clean amorphous InGaZnO4 after replacing O with 2 Cl at 0.9 nm⁻², recoil ejection of ZnCl from the surface, 12.04 eV recoil along the outward surface normal applied to ZnCl as a unit, bridging ligands included, 2 Zn-O, 1 Zn-Cl and 1 Cl-Zn surface bonds, Zn 1.37 Å beneath the topmost atom, 1.16 nm² supercell, T = 0 K, single MD trajectory by r2SCAN molecular dynamics (remark: a learned potential made the glass) → force pulling the ZnCl back (at 92.63 fs) 2.33 eV/Å, force pulling the ZnCl back (at 113.88 fs) 1.93 eV/Å, force pulling the ZnCl back (at 138.23 fs) 1.06 eV/Å, force pulling the ZnCl back (at 167.68 fs) 0.25 eV/Å
a single Ir adatom on bare C54-TiSi2(001) by RPBE (remark: the same calculation in r2SCAN+rVV10 missed its lab check on barriers; the adatom is metastable, as it's lower once it enters or rearranges the surface; it may sink or react before it hops; the thin slab distorts; the surface is metastable, as it has a lower form) → hopping diffusion barrier in the easiest direction 0.588 eV
wurtzite GaN with Mg on 16.7% of the cation sites and Ti on 16.7% of the cation sites, (0001) film at +2% biaxial strain, one quasi-random Ga32Mg8Ti8N48 cell, single domain by r2SCAN+rVV10 (remark: not checked against measurements) → elastic constant C11 279 GPa, elastic constant C12 112 GPa, elastic constant C13 104 GPa, elastic constant C33 245 GPa, elastic constant C44 87 GPa
diamond (C), iridium substitutional, μ_tot(q = +1) = 0 μB, μ_tot(q = 0) = 1 μB by r²SCAN (remark: this method missed its lab check) → transition level above valence band (+1/0) 2.70 eV, transition level below conduction band (+1/0) 1.66 eV
amorphous 1:2:1 indium-gallium-zinc oxide, O atom (bonded to 1 Ga and 2 Zn; 3.53 Å from the defect) at interstitial H (charge +1; as a hydroxyl; nearest metals Ga at 2.3 Å, Ga at 2.6 Å, In at 2.7 Å, Ga at 2.8 Å and In at 3.0 Å) by r²SCAN (remark: such values missed their lab check; a learned potential made the glass) → quadrupole coupling C_Q of ¹⁷O 4.93 MHz, field-gradient asymmetry η 0.61
gas-phase reaction WCl5 + Si(NH2)(OSiH3)3 → W(NHSi(OSiH3)3)Cl4 + HCl, second reactant: a molecular model of an amino group on oxide; surface modeled: silicon oxynitride by PW6B95-D3(BJ)//ωB97X-D3(BJ) (remark: not checked against measurements; strong spin-orbit coupling is left out) → activation enthalpy at 298 K (from separated reactants, doublet path) -6.0 kJ/mol
indium gallium oxide (amorphous, 1 In per 5 Ga), O atom (bonded to 1 In and 2 Ga; 2.73 Å from the defect) at an O vacancy holding one H (charge -1; as H on metal; the missing O was bonded to 3 Ga; nearest metals Ga at 1.8 Å, Ga at 1.8 Å, Ga at 2.0 Å, Ga at 3.3 Å and Ga at 3.6 Å) by r²SCAN (remark: such values missed their lab check; a learned potential made the glass; metals trap two of the electrons, and in HSE06 such forms are almost never as stable as charge +1) → quadrupole coupling C_Q of ¹⁷O 4.70 MHz, field-gradient asymmetry η 0.34
the reaction MoH2Cp2* → MoHCp2* + H* on Mo(111) by rev-vdW-DF2 (remark: this method missed its lab check; an adsorbate's ring lies on the surface, and has nearly left its metal; it probably has a faster way to split; the top lies below the separated reactants or products) → activation barrier from the adsorbed reactant 0.01 eV
gaseous AlH(NMe3), name: hydrido(trimethylamine)aluminium by G0W0@ωB97X-D3(BJ)//ωB97X-D3(BJ) → binding energy of occupied level 1 (counted from the highest, with levels of like energy grouped) 6.6 eV
HfC (Fm-3m), Re migration by the vacancy mechanism, on Hf's site, paired with a vacancy of Hf by PBEsol on r2SCAN geometries (remark: not checked against measurements) → solute-vacancy binding energy (positive if they attract) 1.08 eV
indium gallium oxide (amorphous, 3 In per 1 Ga), O atom (bonded to 3 In; 3.64 Å from the defect) at interstitial H (charge +1; as a hydroxyl; nearest metals In at 2.5 Å, In at 2.7 Å, In at 2.9 Å, In at 3.2 Å and In at 3.3 Å) by r²SCAN (remark: such values missed their lab check; a learned potential made the glass) → quadrupole coupling C_Q of ¹⁷O 4.99 MHz, field-gradient asymmetry η 0.22
polar o-HfO2 co-doped on the cation sublattice with Sc (9.38%) and V (9.38%), cell and ions relaxed to zero stress, single Hf26Sc3V3O64 SQS cell, single-domain state, 1 along the long axis, 3 along P measured from the fluorite phase by PBEsol (remark: not checked against measurements; uncertain, as one strain is very soft) → piezoelectric constant d31 -8.8 pm/V, piezoelectric constant d32 -1.4 pm/V, piezoelectric constant d15 -36.2 pm/V, piezoelectric constant d24 -7.3 pm/V
fluorinated monoclinic HfO2(-111), with 18.3 F per nm², one impact of a neutral 75 eV Ar atom, incident along the normal, aimed at a point 0.1 Å from the highest atom, which is F, on a line that passes 0.08 Å from F 1.8 Å above the top and 0.69 Å from Hf at the top, slab at 0 K by r2SCAN+rVV10 on r2SCAN geometries (remark: not checked against measurements; one trajectory, not a mean) → lasting energy change (of the relaxed slab and whatever left it, at rest, over the untouched slab and the free projectile) 8.78 eV
indium gallium oxide (amorphous, 1 In per 1 Ga), O atom (bonded to 3 In and 1 Ga; 3.25 Å from the defect) at an O vacancy (charge 0; the missing O was bonded to 2 In and 2 Ga; nearest metals Ga at 1.3 Å, In at 1.9 Å, In at 2.2 Å, Ga at 2.6 Å and Ga at 3.6 Å) by r²SCAN (remark: such values missed their lab check; a learned potential made the glass; the sign means little, as η is near 1) → quadrupole coupling C_Q of ¹⁷O -2.44 MHz, field-gradient asymmetry η 0.98
OsAl (No. 221), unsupported nanowire of diameter 0.48 nm with its axis along [100], made, Al2Os2 per period, 4 atoms in total by RPBE on rescaled r2SCAN geometries (remark: not checked against measurements) → excess energy over the bulk crystal (0 K) 1.881 eV/atom, excess energy per nominal surface area (0 K) 2.61 J/m²
glassy GeSe2, reaction Se-Se + CH3OH → Se-OCH3 + H-Se of one molecule with one Se-Se bond, typical homopolar bond of 2.35 Å, target Se with 1 Se and 1 Ge neighbours, departing Se with 1 Se and 1 Ge neighbours, making 97° with the bond by r2SCAN on r2SCAN+rVV10 geometries (remark: barely checked against measurements; a learned potential made the glass; probably about 0.2 eV too low, to judge by coupled cluster on molecules) → activation barrier (from the molecule's lowest state beside the bond) 2.56 eV
W2C (No. 162), F bound to the C vacancy, lowest-energy V_C site, F coordination: 6 W + 1 C, incl. E_f(V_C), μ_F from F2(g), μ_C from pure C by RPBE on rescaled r2SCAN geometries (remark: not checked against measurements) → solution energy (without zero-point energy) 0.68 eV, solution energy (with zero-point energy from r2SCAN) 0.71 eV
monoclinic P21/c phase of Hf0.5Zr0.5O2 with 1.56% uncompensated vacancies on the O sublattice, in-plane cell vectors of the polar phase's (111) plane scaled by -2% biaxial strain, own orientation of lowest energy, one special quasi-random Hf16Zr16O63 cell by r2SCAN+rVV10 (remark: not checked against measurements; the monoclinic phase is strongly distorted) → energy relative to the polar Pca21 film 16.5 meV per formula unit
bare (110)-oriented tantalum surface, ordered monolayer of the carboxylic acid C7H5F9O2 (R-COOH → RCOO* + ½ H2, R = 1H,1H,2H,2H-perfluorohexyl), 2.61 molecules/nm², 1 per cell by r2SCAN+rVV10 on rev-vdW-DF2 geometries (remark: this kind of calculation missed its lab check; such changes were mostly too negative; a carboxylate has bent over, and binds through its carbon too) → change in work function on coating -0.65 eV
bare wurtzite ZnO(10-10), ordered monolayer of the carboxylic acid C7H6O2 (R-COOH → RCOO* + H*, R = phenyl, H* on a surface anion), 2.98 molecules per nm², 1 per cell by rev-vdW-DF2 (remark: this kind of calculation missed its lab check) → monolayer thickness (from the uncoated surface's top atom to the molecules', not counting H) 4.6 Å
the aqueous half-reaction [VOF(OH)(H2O)3] + H⁺ + e⁻ ⇌ [VF(OH)2(H2O)3] by ωB97M-V/SMD//B3LYP-D4 with 12 explicit outer waters (remark: the method's mean absolute error on like measurements is 0.19 V; a structure keeps a stray imaginary mode) → standard reduction potential vs SHE 0.68 V
SiH3Cl(ads) → SiH2Cl(ads) + H(ads) on Mo3Si(110) (Si termination, Br precoverage 7.4 nm⁻²), slab cell with a surface area of 1.35 nm² by RPBE//rev-vdW-DF2 (remark: the layer rearranges into a higher form than its reference, and a lower one may exist; the reactant is unbound in this method, so this means little) → activation barrier from the adsorbed reactant 1.83 eV
a-SiO2 (4.1 F/nm²), etch step (*O)2SiF2 + CH3F(g) → (*O)SiF3 + *OCH3 (CH3F breaking the Si-O back bond; once the site has reacted with 1 HF), Si site with initial bond lengths Si-F 1.56, 1.57 Å and Si-O 1.60, 1.60 Å, breaking the 1.60 Å bond, 1.45 nm² cell by HSE06-D3(BJ)//r2SCAN+rVV10 (remark: r2SCAN+rVV10 missed its lab check on barriers; one patch of a glass that a learned potential made; one site of one small amorphous model; the surface is metastable, as it has a lower form) → activation barrier (from the adsorbed state) 2.62 eV, transition-state energy (relative to the separated reactants) 2.35 eV, reverse barrier 2.74 eV, overall barrier (largest rise from any state to a later one) 2.62 eV
gas-phase CH3OH activation by RuCl2(CO)2 through oxidative addition to yield RuH(CH3O)Cl2(CO)2 by transition-state theory with Eckart tunneling on ωB97M-V//ωB97X-D3(BJ) (remark: this method missed its lab check on rates; may be far slower at low pressure; the pair may be trapped as a complex) → log10 of the rate constant in cm³ molecule⁻¹ s⁻¹ (100 °C, high-pressure limit) -32.4, log10 of the rate constant in cm³ molecule⁻¹ s⁻¹ (200 °C, high-pressure limit) -28.6, log10 of the rate constant in cm³ molecule⁻¹ s⁻¹ (300 °C, high-pressure limit) -26.1, log10 of the rate constant in cm³ molecule⁻¹ s⁻¹ (400 °C, high-pressure limit) -24.2